| formula | space group | theory | electron DOS mass m_de [m_e] | electron effective density of states (Nc) at 300 K [cm⁻³] | gap to the next-higher conduction band [eV] | hole effective mass [m_e] | valence-band density-of-states effective mass [m_e] | effective DOS N_v (T = 300 K) [cm⁻³] |
|---|---|---|---|---|---|---|---|---|
| Mg2GeSiN4 | Pmn2_1, orthorhombic | r2SCAN | 0.32 | 4.5e+18 | 1.61 | 1.6 | 4.5 | 2.4e+20 |